Computed values

With PBE, we obtain for K2PtC2(11-20) surface (P-3m1) (film 5.2 angstroms in thickness) a surface energy of 0.27 J/m². With MACE-MPA-0+D3(BJ) (machine-learned potential), we obtain for Y2Sc2InN5 (I4mm) a volume of 12.9 Å³ per atom. Calculations on ordered Na0.5Li0.5MgF3 (Amm2) with PBEsol (remark: doubtful: the cell and its end members may not have kept one structure) yield an energy of mixing from NaMgF3 and LiMgF3 in the Cmcm structure of 6.055 meV/atom. Calculations on ordered Ta0.25Nb0.75Ru (Cmmm) with PBEsol yield a lowest optical phonon at the zone centre (negative if imaginary) of 47.16 cm⁻¹. With PBEsol0, we obtain for In2MoO6 (P4_2/mnm) a theoretical band gap of 2.92 eV. With r²SCAN+rVV10, we obtain for C substituting for N (next to 6 Zr) in HfZr5N6 (C2/m) (16.7% C) a density of states within about 0.4 eV of the Fermi level of 0.288 states/eV per atom. With LDA, we obtain for the point defect Cu_i^{0} in scheelite-type BiAsO4 (pure-element reservoirs, 24-atom supercell) (remark: doubtful: it includes the strain energy of another functional's geometry) a defect formation energy of 3.09 eV. Calculations on a sheet of BiSb3Se2Te4 (Pm) (2 monolayers) with PBE+D3(BJ) yield a cleavage energy of 0.44 J/m². With MACE-MPA-0 (machine-learned potential), we obtain for Cu6In3ScGa2O12 (P-31m) an energy of formation of -1.51 eV per atom. With PBE+D3(BJ), we obtain for ordered InAlSe1.5Te1.5 (Pm) an energy of formation of -0.44 eV per atom. With PBE, we obtain for K2TeO3 (P-3) a hole mass (harmonic mean over directions) of 2.139 m_e. Calculations on a neutral Hf vacancy (next to 2 C and 4 N) in Hf4CN3 (Cmmm) (32-atom cell) with PBE yield a density of states within about 0.4 eV of the Fermi level of 0.219 states/eV per atom. With MS2, we obtain for Pb2Si(0 1 0) surface (Imm2) (film 6.9 angstroms in thickness) (remark: doubtful: the cells may differ in a second way, such as a distortion that only some of them made, so their differences needn't come from the stated change) a density of states within about 0.2 eV of the Fermi level of 0.354 states/eV per atom. With PBE, we obtain for the (100) surface of GeSi5 (Imm2) (3.9 Å film, hydrogen-capped) (remark: doubtful: it includes the strain energy of another functional's geometry) a surface energy relative to the bulk and H2 molecules of 0.161 J/m². With PBE, we obtain for a (110) film of CoAl (~8 Å thick, outermost Al replaced by Ge) a density of states within about 0.2 eV of the Fermi level of 0.621 states/eV per atom. With HSE06@PBE, we obtain for a sheet of BiSb3Se3Te3 (Pm) (3 layers) a theoretical smallest direct gap of 0.318 eV. Calculations on HfZrTaVTe8 (P2/m) with LDA yield a net moment of 0.00 μB per atom. With LDA, we obtain for Hf2TiNiSi4 (Pm) (remark: doubtful: it includes the strain energy of another functional's geometry) an energy of formation of -0.60 eV per atom. With AM05, we obtain for Ga3As2Sb(11-20) surface (P3m1) (film 6.3 angstroms in thickness) (remark: doubtful: it includes the strain energy of another functional's geometry) a surface energy of 0.57 J/m². With PBE+D3(BJ), we obtain for the point defect Se_i^{0} in ordered CdS0.5Se0.5 (P3m1) (36-atom supercell) a theoretical widest gap near the Fermi level of 0.415 eV and a theoretical gap between filled and empty levels of 0.415 eV. Calculations on W2MoS6O3 (Cmmm) with PET-OMAD-S (machine-learned potential) (remark: doubtful: the cell and its end members may not have kept one structure) yield an energy of mixing from W2MoO9 and W2MoS9 in the Cmmm structure of -2.883 meV/atom. Calculations on zinc blende Si0.5Ge0.5(1 1 0) surface (9.9 Å slab, dangling bonds saturated with H) with r2SCAN yield an ionization potential of 4.67 eV. Calculations on TaAl12 (Im-3) with PBEsol (remark: doubtful) yield a density of states within about 0.4 eV of the Fermi level of 0.467 states/eV per atom. Calculations on the (0 1 0) facet of diaspore (HAlO2) (Pnma) (film 7.1 angstroms in thickness) with HSE06@PBE yield an electron affinity of 2.21 eV.